Calculated properties

With DFT-r2SCAN, we obtain for NaSiBO4 in Pca21 a theoretical band gap of 6.35 eV.

Calculations on CuAg14Sn in #47 with DFT-r2SCAN yield a theoretical band gap of 0.00 eV.